- PtLi₂ (space group P6/mmm, no. 191), r2SCAN structure: HSE06 + Boltzmann transport with a constant relaxation time (remark: the same calculation in r2SCAN missed its lab check on Hall coefficients for a constant mean free path; the lattice has imaginary phonons at 295 K in one or more functionals; a component's sign depends on the scattering that is assumed; so anisotropic that a polycrystal's value can lie far from the mean) ordinary weak-field Hall coefficient at 295 K (negative if electron-like) (field along a) -1.17 ×10⁻¹⁰ m³/C, ordinary weak-field Hall coefficient at 295 K (negative if electron-like) (field along c) 0.425 ×10⁻¹⁰ m³/C, ordinary weak-field Hall coefficient at 295 K (negative if electron-like) (averaged over directions) -0.637 ×10⁻¹⁰ m³/C
- 4H-SiC (space group P6₃mc, no. 186), chlorine-on-carbon substitution (Cl_C), 4H polytype, hexagonal (h) C site, charge +3, no free-carrier scattering, 1e20 defects/cm³: HSE06 (partly with r²SCAN force constants) + T-matrix and Boltzmann transport (remark: the same calculation in r2SCAN missed its lab check on dopants that give free carriers; the defect's scattering is probably a little low; from a small supercell, whose images affect the defect strongly) lattice thermal conductivity at 300 K (perpendicular to c) 249 W/(m K), lattice thermal conductivity at 300 K (along c) 219 W/(m K)
- gas-phase dissociative ionization e⁻ + SiH2(OMe2) → SiH2 + Me2O⁺ + 2 e⁻: r²SCAN-D4//ωB97X-D3(BJ) (remark: not checked against measurements) thermochemical threshold energy at 0 K 10.38 eV
- non-polar orthorhombic (Pbcn) HfO2, clamped to the polar phase's (101) plane at +1% biaxial strain, in its own lowest orientation: GGA-PBEsol (remark: not checked against measurements) energy relative to the polar Pca21 film 71.4 meV per formula unit
- otherwise hydrogen-terminated Si(110) surface, band of the Si-H stretch of SiH2 bonded to two Si (2 modes per cell) at the reacting site before the step Si2H5* → SiH* + SiH4(g) (at two bonded surface atoms (Si-Si2H5 and Si-H)), 1.3 nm² cell: r²SCAN+rVV10 harmonic wavenumber (intensity-weighted mean) 2192 cm-1, anharmonic wavenumber (Morse estimate) 2115 cm-1, harmonic wavenumber with D in place of H 1575 cm-1
- HCHO* → HCO* + H* on Ni(111): harmonic transition-state theory on r²SCAN+rVV10//rev-vdW-DF2 (remark: the same calculation in rev-vdW-DF2 missed its lab check on barriers) log10 of the forward rate constant in s⁻¹ (200 °C) 10.2, log10 of the forward rate constant in s⁻¹ (300 °C) 10.8, log10 of the forward rate constant in s⁻¹ (400 °C) 11.2, log10 of the backward rate constant in s⁻¹ (300 °C, per site at unit coverages) 7.4, log10 of the reaction probability per collision from the gas (300 °C) 0.0
- Cu_6 cluster on uncovered β-Si₃N₄(0001), lowest flat-lying form: r²SCAN+rVV10 (remark: the surface is metastable, as it has a lower form) shortest Cu-Cu distance within the cluster 2.34 Å, shortest distance to a surface N atom 1.95 Å, net Bader charge on the cluster 1.41 e, net Hirshfeld spin moment on the cluster 0.0 μB, adhesion energy against the free cluster frozen in this shape (positive if bound) 13.54 eV
- gas-phase formation of SiHCl₂NHNH₂ and H₂ from SiH₂Cl₂ and N₂H₄ by protonolysis: transition-state theory with Eckart tunneling on CCSD(T)//ωB97X-D3(BJ) (remark: the same calculation in ωB97M-V missed its lab check on rates) log10 of the rate constant in cm³ molecule⁻¹ s⁻¹ (100 °C, high-pressure limit) -32.9, log10 of the rate constant in cm³ molecule⁻¹ s⁻¹ (200 °C, high-pressure limit) -29.1, log10 of the rate constant in cm³ molecule⁻¹ s⁻¹ (300 °C, high-pressure limit) -26.5, log10 of the rate constant in cm³ molecule⁻¹ s⁻¹ (400 °C, high-pressure limit) -24.6
- reaction Rh(MeCp)* → Rh* + (MeCp)* on Rh(111): harmonic transition-state theory on optB88-vdW//rev-vdW-DF2 (remark: the same calculation in rev-vdW-DF2 missed its lab check on barriers; DFT didn't follow the whole path) log10 of the forward rate constant in s⁻¹ (200 °C) 1.7, log10 of the forward rate constant in s⁻¹ (300 °C) 3.4, log10 of the forward rate constant in s⁻¹ (400 °C) 4.6, log10 of the backward rate constant in s⁻¹ (300 °C, per site at unit coverages) 6.1
- Mo (space group Im3̄m, no. 229), free-standing (111) slab, 0.73 nm thick,, 8 atomic layers, with 5.8 H atoms/nm² adsorbed in an ordered layer on the top face, 300 K, current along [1-21]: PBEsol on rescaled r²SCAN geometries (remark: not checked against measurements) ballistic conductance per width 4.88 G₀/nm, ballistic conductance per cross-sectional area 0.524 ×10¹⁵ S/m², ratio to the bulk's ballistic conductance per area 0.410, ratio to the bulk's conductivity (at the same constant relaxation time) 0.129, ratio to the clean film's ballistic conductance (along the same crystal direction) 0.685
- a free-standing (001) film of 4 cation layers cut from monoclinic (P21/c) ZrO2, with 2 H2O taken up on each face per 27 Å² cell: HSE06 on r²SCAN+rVV10 geometries (remark: this method missed its lab check; sensitive to the arrangement of H; the k-mesh can miss a band edge) ionisation energy (from the bulk band edge, mean of both faces) 7.10 eV
- gas-phase dissociative electron attachment e⁻ + GaH3(OMe2) → GaH2(OMe2)⁻ (as loosely held pieces) + H: B2GP-PLYP-D3(BJ)//ωB97X-D3(BJ) (remark: not checked against measurements) thermochemical threshold energy at 0 K 2.72 eV